Computed values

Br2TaTe2 [C2/m], iodine-on-tellurium substitution (4-fold site), substituted fraction x = 1/16 | r2SCAN+rVV10 | substitutional energy: -0.2 eV
As4CdGa2Sn [I-42m], lead-on-tin substitution, substituted fraction x = 1/5 | r2SCAN+rVV10 (remark: doubtful: it includes the strain energy of another functional's geometry) | substitutional energy: 0.7 eV
Mo3S6Se2Ta [P-6m2], iodine-on-selenium substitution, substituted fraction x = 1/8 | rVV10 | substitutional energy: 0.2 eV
barium zirconate [I4/mcm], titanium-on-barium substitution, substituted fraction x = 1/6 | HSE | substitutional energy: 2.8 eV
Ta15W [Pm-3m], zirconium-on-tantalum substitution (site 1 of 4), substituted fraction x = 1/30 | r2SCAN+SOC | substitutional energy: 0.5 eV
C3Hf2Ti [P-3m1], phosphorus-on-carbon substitution (site 3 of 4), substituted fraction x = 1/24 | LDA (remark: doubtful: it includes the strain energy of another functional's geometry) | substitutional energy: 0.8 eV
BaPtZn3 [I4mm], Ag substituting for Zn (5-fold site), 1 in 15 | r2SCAN+SOC | substitutional energy: 0.1 eV
AgInO8Se2 [C2/m], fluorine-on-oxygen substitution (site 2 of 3), substituted fraction x = 1/32 | LDA (remark: doubtful: it includes the strain energy of another functional's geometry) | substitutional energy: -1.1 eV